Within DD-PBE0 on HSE06 geometries, Ni_Zn in wurtzite zinc(II) oxide (space group P63mc, #186) (charge 0, spin 1, about Cs symmetry, nucleus: Zn with 4 O at 1.97 to 1.98 Å, 3.28 Å from the atom with the most spin, mean of 2 alike) is found to have a ⁶⁷Zn quadrupolar coupling constant CQ of 1.70 MHz and a local spin population from Voronoi analysis of -0.001 electrons.